Calculated properties

Formula & Space group & Case & Method & RPBE E_ads(CO, molecular) [eV] \\
\hline
InNi4Tm & F-43m & (1 1 1) surface & RPBE & -2.00 \\
BCErNi & P4/nmm & (0 0 1) surface & RPBE & -0.92 \\
B2Fe2Y & I4/mmm & (0 0 1) surface & RPBE & -1.50 \\